DFT results

| Compound | Case | Functional | Remark | Result |
|---|---|---|---|---|
| gaseous Nb(SH)3 | name: tris(sulfanyl)niobium | r2SCAN-D4//ωB97X-D3(BJ) | not checked against measurements | vertical detachment energy of the rearranged anion 2.37 eV |
| gas-phase dissociative ionization e⁻ + SiCl2(NCMe) → SiCl2⁺ + MeCN + 2 e⁻ | NCMe: acetonitrile | B2GP-PLYP-D3(BJ)//ωB97X-D3(BJ) | not checked against measurements | thermochemical onset at 0 K 9.95 eV |